Formula	Space group	Method	Mean electron effective mass [electron masses]
RaZr(AsO₄)₂	C2/m	r2SCAN meta-GGA	1.20
C₆H₈N₂O₃S	P2₁/c	r2SCAN+rVV10	3.10
thallium silver cobalt fluoride Tl₂AgCo₃F₁₂	R3̄m	r2SCAN+U	11.00
silver hafnium fluoride AgHfF₆	Fm3̄m	r2SCAN meta-GGA	1.10